| Crystal | Space group | Case | Functional | Remark | Result |
|---|---|---|---|---|---|
| Al2Te2S | P21/c | - | r2SCAN+rVV10 | - | density 3.74 g/cm³; formation energy ΔEcp relative to the most competing phases 48 meV per atom; crystal binding energy relative to isolated atoms 3.84 eV/atom |
| orthorhombic Hf2N2S | Immm | - | HSE06 hybrid DFT | - | calculated smallest direct gap 3.20 eV; density 8.34 g/cm³; formation energy ΔEcp relative to the most competing phases 42 meV per atom |
| cubic TaPdGa | F-43m | - | r2SCAN meta-GGA | - | volume 18 Å³/atom |
| monoclinic MgAl2Se4 | Pm | (10-1) slab | r2SCAN meta-GGA | - | specific surface energy 0.4 J/m2 |
| monoclinic MoCo3Ni3 | P21/m | - | r2SCAN meta-GGA | the magnetic order is undecided | net spin moment 0.8 μB per atom |
| monoclinic Ti2ReO6 | P21/c | - | r2SCAN meta-GGA | - | calculated E_gap 0.7 eV |
| orthorhombic Ca2In2O5 | Cmcm | spin-restricted | r2SCAN meta-GGA | - | density 5.51 g/cm³; crystal binding energy relative to isolated atoms 5.03 eV/atom |
| orthorhombic K2HgSn | Cmcm | - | r2SCAN meta-GGA | - | bulk modulus 15 GPa |